Calculated properties

Within r2SCAN on r2SCAN+rVV10 geometries, a surface Ru atom (bonded to H and 9 Ru; level with the adsorbate-free surface's top heavy atom) beside intact adsorbed SiH2(NHtBu)2 on clean Ru(0001) surface (adsorbed at a surface density of 0.63 × 10¹⁴ per cm²) (remark: at best metastable, as a reacted form is lower) is found to have a ground-state Bader charge of Ru of -0.02 e and a final-state Bader charge of Ru, including the core-hole charge of -0.28 e.